Computed values

Formula; Symmetry; Case; Functional; Result
cubic Hf3NbC4; Pm-3m; -; PBEsol; volume 12 A^3/atom
cubic Pt7Sb; Fm-3m; -; PBEsol; electron-phonon resistivity at 300 K 43 uOhm cm
SnSb; Fm-3m; on the lattice of SnAs; r2SCAN; incompressibility 137 GPa
trigonal AuAg2In; P-3m1; -; r2SCAN; "C13 79.16 GPa; C33 143.3 GPa; C44 27.65 GPa; ν (Hill average) 0.423; longitudinal sound speed in the polycrystalline material 3.066 km s⁻¹; polycrystalline shear wave velocity 1.120 km s⁻¹"